Calculated properties

cubic diindium trioxide, V_{In}-Zn_{In} complex, at In sites with 6 O neighbors (average 2.18 Å) and 6 O neighbors (average 2.19 Å), spin moment 4 μB in the +2 charge state and 3 μB in the +1 charge state; DD-r²SCAN (remark: the same atoms are lower as another defect; the spin is unsure; such values missed their lab check); vertical PL energy, conduction band electron captured by the defect at q = +2 1.36 eV
beta-gallium sesquioxide (C2/m), V_{Ga}-Ca_{Ga} complex, at Ga sites with 4 O neighbors (average 1.84 Å) and 6 O neighbors (average 2.00 Å), spin moment 1 μB in the +1 charge state and 2 μB in the 0 charge state; HISS (remark: the same atoms are lower as another defect; the spin is unsure; may be a broken-symmetry spin state; such values missed their lab check); vertical PL energy, conduction band electron captured by the defect at q = +1 2.18 eV; vertical photoionisation energy for electron release from charge state 0 5.11 eV
c-boron nitride, C_{N}, total magnetic moment 1 μB for q = 0 and 0 μB for q = -1; DFT-HSE06 (remark: such energies were too low in their lab check); vertical PL energy, conduction band electron captured by the defect at q = 0 3.89 eV; vertical optical ionization energy, hole to the valence band, initial charge state 0 1.90 eV
cubic yttrium sesquioxide, Zr_{Y}, 6-coordinate Y site, mean Y–O bond length 2.28 Å, spin-only moments 1 μB (charge 0) and 0 μB (charge -1), charge 0 in a higher-lying local minimum; DFT-r2SCAN (remark: the host also self-traps holes; such energies were too low in their lab check); vertical optical emission energy, defect to valence band, charge -1 before capture 3.48 eV
α-beryllium monoxide, V_{O}, total magnetic moment 0 μB for q = +2 and 1 μB for q = +1; DD-r²SCAN (remark: such values missed their lab check); vertical PL energy, conduction band electron captured by the defect at q = +2 4.43 eV; vertical photoionisation energy for electron release from charge state +1 8.60 eV; vertical optical emission energy, defect to valence band, charge +1 before capture 3.11 eV; vertical optical ionization energy, hole to the valence band, initial charge state +2 7.28 eV
monoclinic hafnium(IV) oxide (P2₁/c), La_{Hf}-C_{O} complex, O sublattice position coordinated by 3 Hf atoms, mean separation 2.08 Å, total spin magnetization 0 μB (charge state +3), 1 μB (charge state +2); DFT-r2SCAN (remark: it has rearranged away from the named sites; the host also self-traps holes; such energies were too low in their lab check); vertical optical emission energy, defect to valence band, charge +2 before capture 0.77 eV; vertical optical ionization energy, hole to the valence band, initial charge state +3 3.43 eV
zinc blende cadmium(II) telluride, Ti_{Cd}, total magnetic moment 1 μB for q = +1 and 2 μB for q = 0; DFT-r2SCAN (remark: such energies were too low in their lab check); vertical PL energy, conduction band electron captured by the defect at q = +1 0.30 eV; vertical photoionisation energy for electron release from charge state 0 0.71 eV; vertical optical emission energy, defect to valence band, charge 0 before capture 0.46 eV; vertical optical ionization energy, hole to the valence band, initial charge state +1 0.88 eV
α-aluminum(III) oxide, Hᵢ-F_{O} complex, net spin moment: 1 μB for charge +3, 0 μB for charge +2, metastable defect configuration for charge +3; DD-r²SCAN (remark: the pair isn't bound at some charges; such values missed their lab check); vertical PL energy, conduction band electron captured by the defect at q = +3 7.24 eV; vertical optical ionization energy, hole to the valence band, initial charge state +3 2.91 eV
indium gallium zinc oxide (P2/m), V_{Zn}-Al_{Ga} complex, ordered cations, spin moment of 1 μB in the +1 charge state and 0 μB in the 0 charge state; DD-r²SCAN (remark: one charge is never the lowest (negative U); such values missed their lab check); vertical PL energy, conduction band electron captured by the defect at q = +1 0.55 eV; vertical photoionisation energy for electron release from charge state 0 3.65 eV; vertical optical emission energy, defect to valence band, charge 0 before capture 0.43 eV; vertical optical ionization energy, hole to the valence band, initial charge state +1 3.53 eV
alpha-quartz GeO2 (P3121), Ti on Ge's site, net spin 1 μB at charge +1 and 0 μB at charge 0; HISS (remark: the same atoms are lower as another defect; such values missed their lab check); vertical PL energy, conduction band electron captured by the defect at q = +1 4.41 eV; vertical optical ionization energy, hole to the valence band, initial charge state +1 2.50 eV
rhombohedral lanthanum aluminium oxide, V_{O}, total magnetic moment 1 μB for q = +1 and 0 μB for q = 0; HISS (remark: such values missed their lab check); vertical PL energy, conduction band electron captured by the defect at q = +1 0.50 eV; vertical photoionisation energy for electron release from charge state 0 2.70 eV; vertical optical emission energy, defect to valence band, charge 0 before capture 3.46 eV; vertical optical ionization energy, hole to the valence band, initial charge state +1 5.66 eV
zinc blende aluminium arsenide, Al_{As}, total magnetic moment 2 μB for q = +2 and 3 μB for q = +1; DFT-r2SCAN (remark: one charge is never the lowest (negative U); one charge would lose its carrier to a band; such energies were too low in their lab check); vertical PL energy, conduction band electron captured by the defect at q = +2 1.46 eV; vertical optical ionization energy, hole to the valence band, initial charge state +2 0.35 eV
4H-carborundum, V_{Si}-As_{Si} complex, Si h site and Si k site, spin polarization 3 μB at q=0, 2 μB at q=-1, metastable atomic arrangement at q=-1; DFT-HSE06 (remark: the same atoms are lower as another defect; the spin is unsure; such energies were too low in their lab check); vertical PL energy, conduction band electron captured by the defect at q = 0 0.97 eV; vertical photoionisation energy for electron release from charge state -1 1.55 eV; vertical optical emission energy, defect to valence band, charge -1 before capture 1.59 eV; vertical optical ionization energy, hole to the valence band, initial charge state 0 2.17 eV
zinc-blende InP (F-43m), Rh on In's site, net spin 2 μB at charge 0 and 3 μB at charge -1; DD-r²SCAN (remark: the spin is unsure; such values missed their lab check); vertical PL energy, conduction band electron captured by the defect at q = 0 0.47 eV; vertical photoionisation energy for electron release from charge state -1 0.82 eV; vertical optical emission energy, defect to valence band, charge -1 before capture 0.65 eV; vertical optical ionization energy, hole to the valence band, initial charge state 0 1.01 eV
tetragonal rutile tin(IV) oxide, S_{O}, total magnetic moment 1 μB for q = +1 and 0 μB for q = 0; HISS (remark: one charge is never the lowest (negative U); such values missed their lab check); vertical PL energy, conduction band electron captured by the defect at q = +1 1.44 eV; vertical photoionisation energy for electron release from charge state 0 3.31 eV; vertical optical emission energy, defect to valence band, charge 0 before capture 0.74 eV; vertical optical ionization energy, hole to the valence band, initial charge state +1 2.61 eV
wurtzite aluminium nitride (P6₃mc), K_{Al}, total magnetic moment 0 μB for q = +2 and 1 μB for q = +1; DFT-r2SCAN (remark: the spin is unsure; may be a broken-symmetry spin state; such energies were too low in their lab check); vertical PL energy, conduction band electron captured by the defect at q = +2 4.28 eV; vertical optical ionization energy, hole to the valence band, initial charge state +2 0.63 eV
hafnium zirconate (Pc), V_{O}-V_{O} complex, on the O site with 2 Hf + 1 Zr neighbours at a mean 2.11 Å and the O site with 2 Hf + 2 Zr neighbours at a mean 2.19 Å, net spin 0 μB at charge +2 and 1 μB at charge +1; HISS (remark: a lower electronic state was found; such values missed their lab check); vertical PL energy, conduction band electron captured by the defect at q = +2 0.72 eV; vertical photoionisation energy for electron release from charge state +1 3.30 eV
beta-trisilicon tetranitride, C_{Si}-C_{Si} complex, net spin moment: 1 μB for charge -1, 0 μB for charge -2, metastable defect configuration for charge -1; DFT-HSE06 (remark: one charge is never the lowest (negative U); such energies were too low in their lab check); vertical PL energy, conduction band electron captured by the defect at q = -1 3.45 eV; vertical photoionisation energy for electron release from charge state -2 5.04 eV; vertical optical emission energy, defect to valence band, charge -2 before capture 0.73 eV; vertical optical ionization energy, hole to the valence band, initial charge state -1 2.31 eV
diamond-cubic germanium (Fd-3m), V_{Ge}-B_{Ge} complex, total magnetic moment 1 μB for q = 0 and 0 μB for q = -1; DFT-HSE06 (remark: the spin is unsure; the pair isn't bound at some charges; such energies were too low in their lab check); vertical PL energy, conduction band electron captured by the defect at q = 0 0.51 eV; vertical photoionisation energy for electron release from charge state -1 0.75 eV; vertical optical ionization energy, hole to the valence band, initial charge state 0 0.28 eV
ZB gallium monoarsenide, V_{Ga}-C_{As} complex, total magnetic moment 2 μB for q = -2 and 1 μB for q = -3; HISS (remark: the pair isn't bound at some charges; such values missed their lab check); vertical PL energy, conduction band electron captured by the defect at q = -2 0.47 eV; vertical photoionisation energy for electron release from charge state -3 1.07 eV; vertical optical emission energy, defect to valence band, charge -3 before capture 0.65 eV; vertical optical ionization energy, hole to the valence band, initial charge state -2 1.25 eV
wurtzite GaN (P63mc), Be on Ga's site next to a vacancy of N, net spin 0 μB at charge +2 and 1 μB at charge +1; HISS (remark: one charge is never the lowest (negative U); such values missed their lab check); vertical PL energy, conduction band electron captured by the defect at q = +2 1.38 eV; vertical photoionisation energy for electron release from charge state +1 3.51 eV; vertical optical emission energy, defect to valence band, charge +1 before capture 0.55 eV; vertical optical ionization energy, hole to the valence band, initial charge state +2 2.68 eV
monoclinic zirconium(IV) oxide, La_{Zr}, total magnetic moment 3 μB for q = +2 and 2 μB for q = +1; HISS (remark: the same atoms are lower as another defect; such values missed their lab check); vertical PL energy, conduction band electron captured by the defect at q = +2 3.81 eV
c-elemental silicon, Te_{Si}-C_{Si} complex, total magnetic moment 1 μB for q = +1 and 0 μB for q = 0; DFT-r2SCAN (remark: such energies were too low in their lab check); vertical PL energy, conduction band electron captured by the defect at q = +1 0.40 eV; vertical photoionisation energy for electron release from charge state 0 0.58 eV; vertical optical emission energy, defect to valence band, charge 0 before capture 0.19 eV; vertical optical ionization energy, hole to the valence band, initial charge state +1 0.38 eV
zircon (ZrSiO₄), V_{Si}, net spin moment: 1 μB for charge -1, 0 μB for charge -2, metastable defect configuration for charge -1; DFT-r2SCAN (remark: one charge is never the lowest (negative U); such energies were too low in their lab check); vertical PL energy, conduction band electron captured by the defect at q = -1 1.52 eV; vertical photoionisation energy for electron release from charge state -2 4.55 eV; vertical optical emission energy, defect to valence band, charge -2 before capture 0.69 eV; vertical optical ionization energy, hole to the valence band, initial charge state -1 3.71 eV
tetragonal strontium titanium trioxide (I4/mcm), Hg_{Ti}, net spin moment: 0 μB for charge 0, 1 μB for charge -1, metastable defect configuration for charge 0; DD-r²SCAN (remark: one charge is never the lowest (negative U); depends on the cell's size; may include a distortion of the host itself; such values missed their lab check); vertical PL energy, conduction band electron captured by the defect at q = 0 1.34 eV; vertical photoionisation energy for electron release from charge state -1 3.61 eV; vertical optical emission energy, defect to valence band, charge -1 before capture 0.14 eV; vertical optical ionization energy, hole to the valence band, initial charge state 0 2.41 eV